{"compound": "diamond-cubic Ge", "system": "P–vacancy pair (V_{Ge}–P_{Ge}), at the measured lattice, charge 0, spin 1/2, about Cs symmetry, nucleus: Ge with 4 Ge at 2.45 to 2.46 Å, 4.16 Å from the atom with the most spin", "method": "DD-PBE0 on HSE06 geometries", "remark": "probably depends on the cell's size; sensitive to the k-mesh; rough, as it's sensitive to the k-mesh; the isotropic part lacks core polarization", "isotropic component of the germanium-73 hyperfine tensor [MHz]": -5.56, "anisotropic ⁷³Ge hyperfine coupling constant b (A∥ = a + 2b) [MHz]": -1.95}
{"compound": "tetragonal GeO2", "system": "substitutional Tc impurity at the Ge site (Tc_{Ge}), charge -1, spin 1, about D2h symmetry, nucleus: Ge with 6 O at 1.84 to 1.92 Å, 3.46 Å from the atom with the most spin, mean of 4 alike", "method": "PBEsol on HSE06 geometries", "remark": "the isotropic part lacks core polarization", "isotropic component of the germanium-73 hyperfine tensor [MHz]": -6.62, "anisotropic ⁷³Ge hyperfine coupling constant b (A∥ = a + 2b) [MHz]": -0.18}